Simulation summary

## Tl2CdSiS4 [I-42m], P on S's site
r2SCAN, against HSE06's band edges results
donor ionization energy ΔE<sub>D</sub> from the conduction band edge: 0.96 eV
dopant acceptor level above the VBM: 0.86 eV
depth of the deepest CTL from the closest band edge: 0.81 eV

## CdZnSi<sub>2</sub>As<sub>4</sub> [I-4], H interstitial defect (H<sub>i</sub>)
r2SCAN+rVV10, against HSE06's band edges results
donor ionization energy ΔE<sub>D</sub> from the conduction band edge: 0.89 eV
acceptor level above the VBM: 0.87 eV
depth of the deepest CTL from the closest band edge: 0.87 eV
H⁺ interstitial formation energy at the valence band edge: 0.98 eV

## α-germanium selenide [Pnma], H interstitial defect (H<sub>i</sub>)
r2SCAN+rVV10, against HSE06's band edges results
donor ionization energy ΔE<sub>D</sub> from the conduction band edge: 0.49 eV
acceptor level above the VBM: 0.87 eV
depth of the deepest CTL from the closest band edge: 0.49 eV
H⁺ interstitial formation energy at the valence band edge: 0.70 eV

## OII-hafnium oxide, Cu interstitial defect (Cu<sub>i</sub>)
r2SCAN, against HSE06's band edges results
donor ionization energy ΔE<sub>D</sub> from the conduction band edge: 0.03 eV
depth of the deepest CTL from the closest band edge: 1.87 eV

## Cs<sub>2</sub>Pd<sub>3</sub>Se<sub>4</sub> [Fmmm], Se vacancy defect (Vac<sub>Se</sub>)
r2SCAN, against HSE06's band edges results
donor ionization energy ΔE<sub>D</sub> from the conduction band edge: 1.41 eV
acceptor level above the VBM: 1.69 eV
depth of the deepest CTL from the closest band edge: 0.42 eV

## K<sub>2</sub>Cu<sub>2</sub>HfTe<sub>4</sub> [C222], H interstitial defect (H<sub>i</sub>)
r2SCAN, against HSE06's band edges results
donor ionization energy ΔE<sub>D</sub> from the conduction band edge: 1.50 eV
depth of the deepest CTL from the closest band edge: 0.87 eV
acceptor level above the VBM: 0.87 eV

## Cu<sub>2</sub>GaAlTe<sub>4</sub> [I-4], H interstitial defect (H<sub>i</sub>)
r2SCAN, against HSE06's band edges results
donor ionization energy ΔE<sub>D</sub> from the conduction band edge: 0.93 eV
acceptor level above the VBM: 0.63 eV
depth of the deepest CTL from the closest band edge: 0.63 eV
H⁺ interstitial formation energy at the valence band edge: 1.36 eV

## In<sub>2</sub>(CN<sub>2</sub>)<sub>3</sub> [R-3c], Sn dopant on an In site (Sn<sub>In</sub>)
r2SCAN, against HSE06's band edges results
donor ionization energy ΔE<sub>D</sub> from the conduction band edge: 0.95 eV
depth of the deepest CTL from the closest band edge: 0.95 eV

## La3Y5Mg4Te4Se12 [Pm], Ca on Y's site
r2SCAN, against HSE06's band edges results
donor ionization energy ΔE<sub>D</sub> from the conduction band edge: 2.64 eV
acceptor level above the VBM: 0.29 eV
depth of the deepest CTL from the closest band edge: 0.29 eV
photon energy at the acceptor emission maximum: 1.97 eV
classical energy barrier to non-radiative capture at the defect: 1.99 eV

## Mg<sub>2</sub>TaBO<sub>6</sub> [Pnma], F interstitial defect (F<sub>i</sub>)
r2SCAN, against HSE06's band edges results
donor ionization energy ΔE<sub>D</sub> from the conduction band edge: 3.54 eV
acceptor level above the VBM: 2.39 eV
depth of the deepest CTL from the closest band edge: 2.39 eV

## LiCu<sub>3</sub>I<sub>4</sub> [Pnma], H interstitial defect (H<sub>i</sub>)
r2SCAN, against HSE06's band edges results
donor ionization energy ΔE<sub>D</sub> from the conduction band edge: 2.96 eV
acceptor level above the VBM: 1.26 eV
depth of the deepest CTL from the closest band edge: 1.26 eV
H⁺ interstitial formation energy at the valence band edge: 1.34 eV

## PdSiSe [Pca2<sub>1</sub>], H interstitial defect (H<sub>i</sub>)
a hydrogen-like model (on r2SCAN+rVV10's band mass) results
remark: a hydrogen-like estimate
donor ionization energy ΔE<sub>D</sub> from the conduction band edge: 0.00 eV
depth of the deepest CTL from the closest band edge: 0.00 eV

## ZnScGaO<sub>4</sub> [P2/m], H interstitial defect (H<sub>i</sub>)
r2SCAN, against HSE06's band edges results
donor ionization energy ΔE<sub>D</sub> from the conduction band edge: 0.51 eV
acceptor level above the VBM: 3.75 eV
depth of the deepest CTL from the closest band edge: 0.51 eV
defect formation energy of the +1 hydrogen interstitial at the valence band edge with respect to gaseous H<sub>2</sub>: -1.44 eV

## InAl3Sb4 [Pmm2], interstitial H
r2SCAN+rVV10, against HSE06's band edges results
donor ionization energy ΔE<sub>D</sub> from the conduction band edge: 1.12 eV
acceptor level above the VBM: 0.12 eV
depth of the deepest CTL from the closest band edge: 0.12 eV
H⁺ interstitial formation energy at the valence band edge: 1.70 eV

## boron arsenide [P6<sub>3</sub>mc], H interstitial defect (H<sub>i</sub>)
r2SCAN, against HSE06's band edges results
donor ionization energy ΔE<sub>D</sub> from the conduction band edge: 1.26 eV
depth of the deepest CTL from the closest band edge: 0.89 eV
acceptor level above the VBM: 1.01 eV
H⁺ interstitial formation energy at the valence band edge: 2.42 eV

## CH<sub>4</sub>S<sub>6</sub> [R3], P dopant on a S site (P<sub>S</sub>)
r2SCAN+rVV10, against HSE06's band edges results
donor ionization energy ΔE<sub>D</sub> from the conduction band edge: 2.32 eV
acceptor level above the VBM: 2.04 eV
depth of the deepest CTL from the closest band edge: 0.68 eV
photon energy at the acceptor emission maximum: 1.76 eV
classical energy barrier to non-radiative capture at the defect: 2.83 eV